Mo [Im-3m], interstitial-substitutional C-Cl pair (Cl on the Mo site), 108-site supercell by r2SCAN meta-GGA => C–Cl distance in the lowest-energy configuration found 2.39 Å